CaNaAs (F$\bar{4}$3m), fixed NaCaP cell | r2SCAN | threshold energy for strong absorption (10 per micrometer) 2.508 eV | reflectivity R(λ = 589 nm) 24.04 % | real refractive index (589 nm) 2.924 | k at 589 nm 0.006 | real refractive index (193 nm) 1.050 | k at 193 nm 1.822
Mg2Zn2S3Se (R3m) | r2SCAN | threshold energy for strong absorption (10 per micrometer) 4.147 eV | reflectivity R(λ = 589 nm) 16.10 % | real refractive index (589 nm) 2.340 | k at 589 nm 0.000 | real refractive index (193 nm) 2.486 | k at 193 nm 1.733
cadmium germanium diphosphide chalcopyrite, (110) in-plane biaxial strain of +2.4% | LDA | threshold energy for strong absorption (10 per micrometer) 1.563 eV | reflectivity R(λ = 589 nm) 43.29 % | real refractive index (589 nm) 3.906 | k at 589 nm 1.866 | real refractive index (193 nm) 1.229 | k at 193 nm 2.441 [experimental value: unstrained CdGeP2 (chalcopyrite, I-42d): refractive index = 3.15 (at 10600 nm)]
Sn$_{3}$P$_{4}$ (P$\bar{4}$3m) | AM05 | threshold energy for strong absorption (10 per micrometer) 1.507 eV | reflectivity R(λ = 589 nm) 43.20 % | real refractive index (589 nm) 4.370 | k at 589 nm 1.391 | real refractive index (193 nm) 1.042 | k at 193 nm 2.360
InSO₃H (P1̄, triclinic), on the lattice of InSeO3H | DD-r²SCANH | threshold energy for strong absorption (10 per micrometer) 5.320 eV | reflectivity R(λ = 589 nm) 8.802 % | real refractive index (589 nm) 1.844 | k at 589 nm 0.000 | real refractive index (193 nm) 2.064 | k at 193 nm 0.386
TiCoCl$_{6}$ (R$\bar{3}$) | HSE06 | threshold energy for strong absorption (10 per micrometer) 3.181 eV | reflectivity R(λ = 589 nm) 15.35 % | real refractive index (589 nm) 2.288 | real refractive index (193 nm) 1.541 | k at 193 nm 0.651
orthorhombic LiAlSe₂ (Aem2, orthorhombic) | TASK | threshold energy for strong absorption (10 per micrometer) 5.180 eV | reflectivity R(λ = 589 nm) 12.00 % | real refractive index (589 nm) 2.060 | k at 589 nm 0.000 | real refractive index (193 nm) 2.887 | k at 193 nm 0.944
ZnN6 (C2), at 6 GPa | HSE06 | threshold energy for strong absorption (10 per micrometer) 4.467 eV | reflectivity R(λ = 589 nm) 12.84 % | real refractive index (589 nm) 2.117 | k at 589 nm 0.000 | real refractive index (193 nm) 2.993 | k at 193 nm 1.428
Cu$_{2}$BeGeS$_{4}$ (I$\bar{4}$), -1.5% biaxial (001) strain at constant perpendicular cell length | HSE06 | threshold energy for strong absorption (10 per micrometer) 3.216 eV | reflectivity R(λ = 589 nm) 20.52 % | real refractive index (589 nm) 2.656 | k at 589 nm 0.000 | real refractive index (193 nm) 2.874 | k at 193 nm 1.209
Y$_{2}$Ba$_{2}$O$_{5}$ (P2$_{1}$/c) | r2SCAN (remark: doubtful: the cell's symmetry or starting geometry may have kept it from a lower structure) | threshold energy for strong absorption (10 per micrometer) 5.012 eV | reflectivity R(λ = 589 nm) 8.398 % | real refractive index (589 nm) 1.816 | real refractive index (193 nm) 2.200 | k at 193 nm 0.761
M'-lutetium orthotantalate | PBE0 | threshold energy for strong absorption (10 per micrometer) 6.954 eV | reflectivity R(λ = 589 nm) 11.49 % | real refractive index (589 nm) 2.025 | k at 589 nm 0.000 | real refractive index (193 nm) 2.506 | k at 193 nm 0.000
orthorhombic stannous selenide (Pnma), [100], [010] shear strain component = +1.2% | r²SCAN+rVV10 | threshold energy for strong absorption (10 per micrometer) 1.561 eV | reflectivity R(λ = 589 nm) 47.66 % | real refractive index (589 nm) 4.821 | k at 589 nm 1.721 | real refractive index (193 nm) 0.975 | k at 193 nm 2.261 [experimental value: unstrained SnSe (orthorhombic distorted rock salt, Pnma): refractive index = 3.9 (300 K)]
SrTaNO2 (Pmc21), -1% uniaxial strain along [010] | r2SCAN | threshold energy for strong absorption (10 per micrometer) 3.114 eV | reflectivity R(λ = 589 nm) 22.27 % | real refractive index (589 nm) 2.773 | k at 589 nm 0.188 | real refractive index (193 nm) 1.992 | k at 193 nm 1.300
B$_{4}$BiAsSb$_{2}$ (Amm2), (001) in-plane biaxial strain of -1.6% | LDA | threshold energy for strong absorption (10 per micrometer) 2.610 eV | reflectivity R(λ = 589 nm) 36.21 % | real refractive index (589 nm) 4.020 | k at 589 nm 0.085 | real refractive index (193 nm) 1.554 | k at 193 nm 3.264
Mg$_{3}$SSe$_{2}$ (Immm) | HSE06 | threshold energy for strong absorption (10 per micrometer) 4.866 eV | reflectivity R(λ = 589 nm) 17.48 % | real refractive index (589 nm) 2.437 | k at 589 nm 0.000 | real refractive index (193 nm) 3.509 | k at 193 nm 2.047
Ca$_{2}$TeSe$_{2}$ (I4/mmm), fixed Ba$_{2}$TeSe$_{2}$ cell | r2SCAN | threshold energy for strong absorption (10 per micrometer) 2.485 eV | reflectivity R(λ = 589 nm) 27.18 % | real refractive index (589 nm) 3.177 | k at 589 nm 0.046 | real refractive index (193 nm) 1.530 | k at 193 nm 1.457
TiZrO4 (C2/m) | HSE06 | threshold energy for strong absorption (10 per micrometer) 5.028 eV | reflectivity R(λ = 589 nm) 12.86 % | real refractive index (589 nm) 2.118 | k at 589 nm 0.000 | real refractive index (193 nm) 2.176 | k at 193 nm 1.283 [experimental value: TiZrO4 (Pbcn): refractive index = 2.2 (film, at 500 nm)]
KAuSe2O8 (P-1), on the lattice of KAuS2O8 | PBEsol | threshold energy for strong absorption (10 per micrometer) 2.650 eV | reflectivity R(λ = 589 nm) 16.98 % | real refractive index (589 nm) 2.402 | k at 589 nm 0.007 | real refractive index (193 nm) 2.074 | k at 193 nm 0.372
SnHgAg$_{2}$S$_{3}$Se (Cm) | r2SCAN | threshold energy for strong absorption (10 per micrometer) 1.726 eV | reflectivity R(λ = 589 nm) 25.54 % | real refractive index (589 nm) 2.822 | k at 589 nm 0.743 | real refractive index (193 nm) 2.311 | k at 193 nm 1.572
SrPdH6 (R-3m) | r2SCAN | threshold energy for strong absorption (10 per micrometer) 2.978 eV | reflectivity R(λ = 589 nm) 18.86 % | real refractive index (589 nm) 2.535 | k at 589 nm 0.000 | real refractive index (193 nm) 1.533 | k at 193 nm 0.899
SnAlCuSe$_{4}$ (I$\bar{4}$) | r2SCAN | threshold energy for strong absorption (10 per micrometer) 1.651 eV | reflectivity R(λ = 589 nm) 23.75 % | real refractive index (589 nm) 2.663 | k at 589 nm 0.743 | real refractive index (193 nm) 2.250 | k at 193 nm 1.991
scrutinyite-type tin(IV) oxide, +2.4% [001] uniaxial strain, lateral dimensions fixed | PBEsol | threshold energy for strong absorption (10 per micrometer) 3.197 eV | reflectivity R(λ = 589 nm) 15.57 % | real refractive index (589 nm) 2.281 | k at 589 nm 0.202 | real refractive index (193 nm) 2.212 | k at 193 nm 0.874 [experimental value: unstrained SnO2 (tetragonal, P42/mnm): refractive index = 1.997 (293 K)]
Mg$_{2}$FeH$_{6}$ (dimagnesium iron hexahydride) (Fm$\bar{3}$m) | r2SCAN | threshold energy for strong absorption (10 per micrometer) 3.676 eV | reflectivity R(λ = 589 nm) 15.93 % | real refractive index (589 nm) 2.329 | k at 589 nm 0.000 | real refractive index (193 nm) 2.634 | k at 193 nm 1.473
CdZn3O4 (R-3m), -1% biaxial strain in the (0001) plane | r2SCAN | threshold energy for strong absorption (10 per micrometer) 2.971 eV | reflectivity R(λ = 589 nm) 17.48 % | real refractive index (589 nm) 2.436 | k at 589 nm 0.050 | real refractive index (193 nm) 2.082 | k at 193 nm 0.839
monoclinic BaSrP₂O₆ (Cm, monoclinic) | PBEsol | threshold energy for strong absorption (10 per micrometer) 1.581 eV | reflectivity R(λ = 589 nm) 23.31 % | real refractive index (589 nm) 1.478 | k at 589 nm 1.253 | real refractive index (193 nm) 2.041 | k at 193 nm 0.358
CoNaRb$_{2}$H$_{6}$ (P$\bar{3}$m1), [0001], [1$\bar{1}$00] shear strain component = +1.2% | DD-r²SCANH | threshold energy for strong absorption (10 per micrometer) 8.310 eV | reflectivity R(λ = 589 nm) 4.453 % | real refractive index (589 nm) 1.535 | k at 589 nm 0.000 | real refractive index (193 nm) 1.742 | k at 193 nm 0.000
LiAgBa$_{2}$Te$_{2}$F$_{2}$ (P$\bar{4}$m2) | mBEEF | threshold energy for strong absorption (10 per micrometer) 3.221 eV | reflectivity R(λ = 589 nm) 18.38 % | real refractive index (589 nm) 2.501 | k at 589 nm 0.000 | real refractive index (193 nm) 1.362 | k at 193 nm 1.551
tetragonal indium(II) telluride, uniaxially strained by +0.8% along [001] | HISS | threshold energy for strong absorption (10 per micrometer) 2.010 eV | reflectivity R(λ = 589 nm) 38.94 % | real refractive index (589 nm) 4.252 | k at 589 nm 0.520 | real refractive index (193 nm) 1.177 | k at 193 nm 2.231
Ag2InGaO4 (P-3m1) | PBEsol | threshold energy for strong absorption (10 per micrometer) 2.942 eV | reflectivity R(λ = 589 nm) 21.77 % | real refractive index (589 nm) 2.749 | k at 589 nm 0.033 | real refractive index (193 nm) 1.445 | k at 193 nm 0.883
4H-stannic sulfide, uniaxially strained by -2% along [11$\bar{2}$0] | mTASK | threshold energy for strong absorption (10 per micrometer) 4.125 eV | reflectivity R(λ = 589 nm) 17.93 % | real refractive index (589 nm) 2.469 | k at 589 nm 0.000 | real refractive index (193 nm) 2.628 | k at 193 nm 0.858 [experimental value: unstrained SnS2 (P-3m1): refractive index = 2.85 (at 589 nm, middle principal value)]
SnSc$_{2}$ZnO$_{6}$ (R3) | HSE06 | threshold energy for strong absorption (10 per micrometer) 5.856 eV | reflectivity R(λ = 589 nm) 10.13 % | real refractive index (589 nm) 1.934 | k at 589 nm 0.000 | real refractive index (193 nm) 2.490 | k at 193 nm 0.287
ordered Mg$_{0.5}$Cd$_{0.5}$Te (Amm2), uniaxially strained by +3% along [010] | revM11 | threshold energy for strong absorption (10 per micrometer) 6.435 eV | reflectivity R(λ = 589 nm) 10.81 % | real refractive index (589 nm) 1.980 | k at 589 nm 0.000 | real refractive index (193 nm) 2.660 | k at 193 nm 0.135